Calculations on adsorbed F atom on RuAl(110) with mixed Al–Ru termination with rev-vdW-DF2 yield a zero-point energy change on adsorption of 0.04 eV, a net Bader charge on the adsorbate of -0.92 e, a work function change on adsorption (one adsorbate per 1.01 nm²) of 0.07 eV and a highest harmonic wavenumber of the adsorbate of 335 cm-1.

With rev-vdW-DF2, we obtain for SiH3I on Si-terminated Mo5Si3(110) (remark: some starts fell apart, so it may be short-lived) a zero-point energy change on adsorption of -0.02 eV, a net Bader charge on the adsorbate of -0.40 e, a work function change on adsorption (one adsorbate per 1.01 nm²) of 0.05 eV and a highest harmonic wavenumber of the adsorbate of 2135 cm-1.